First-principles data

CaScCu2Ga2 [P-3m1] | PBEsol | formation energy -0.5 eV per atom
tetragonal CsNaLi$_2$Te$_2$ [P4mm] | HSE06 | formation energy -1.1 eV per atom
tetragonal NbGe$_2$ [I4/mmm] | r²SCAN | formation energy -0.2 eV per atom; vs measured: NbGe2 (hexagonal, P6222): formation enthalpy = -87.1 kJ/mol (298 K, derived from disproportionation temperature and thermodynamic data)
Ag2Pt5 [I4/mmm] | r2SCAN+SOC | formation energy 0.0 eV per atom
Ag5Al3 [Cmmm] | HSE06 (remark: doubtful: it includes the strain energy of another functional's geometry) | formation energy 0.0 eV per atom
cubic Cu$_3$PS$_4$ [P$\bar{4}$3m] | r²SCAN | formation energy -0.4 eV per atom
Ag3AuS2 [R32] | LDA (remark: doubtful: it includes the strain energy of another functional's geometry) | formation energy 0.0 eV per atom
Li3Zn [P4/mmm] | r2SCAN+SOC | formation energy -0.1 eV per atom